DFT results

We ran r²SCAN on triclinic AgSnSiAs<sub>3</sub> (space group #1) and found that its polycrystalline transverse sound velocity is 2.281 km s⁻¹ and its Debye temperature Θ<sub>D</sub> from the average sound velocity is 260.2 K. When Mg substituting for Sn (4-fold site) in La2Pd4Sn3Ge (space group C222) (1 in 9) is calculated with GGA-PBEsol, the substitution energy is 0.26 eV. We ran SCAN+rVV10 on rhombohedral intermetallic Ag<sub>4</sub>Al<sub>3</sub> (space group #166) and found that its density of states N(E) averaged over approximately E<sub>F</sub> ± 0.2 eV is 0.249 states/eV per atom. We ran HSE on Zn8S3Te5 (space group Pm) and found that its calculated widest band gap in the vicinity of the Fermi level is 1.469 eV and its calculated highest occupied to lowest unoccupied eigenvalue gap is 1.469 eV. We ran PET-OMat-S (machine-learned potential) on the point defect Ti<sub>Sc</sub> (12-fold site) in trigonal Sc<sub>6</sub>Sn<sub>2</sub>Si (scandium tin silicide) (space group #157) (1 in 18) and found that its substitution energy is 0.26 eV. When the point defect Pd<sub>Ti</sub> in Ti<sub>2</sub>InN MAX phase (1 in 16) is calculated with HSE, the density of states N(E) averaged over approximately E<sub>F</sub> ± 0.4 eV is 0.358 states/eV per atom. When the point defect Pb<sub>Ag</sub> in L12 Pt<sub>3</sub>Ag (space group #221) (1 in 8) is calculated with MS2, the density of states N(E) averaged over approximately E<sub>F</sub> ± 0.4 eV is 0.854 states/eV per atom. When trigonal intermetallic ScAu<sub>2</sub>AgGa<sub>2</sub>(11-20) (space group #164) (4.4 Å film) is calculated with GGA-PBEsol, the density of states N(E) averaged over approximately E<sub>F</sub> ± 0.2 eV is 0.620 states/eV per atom.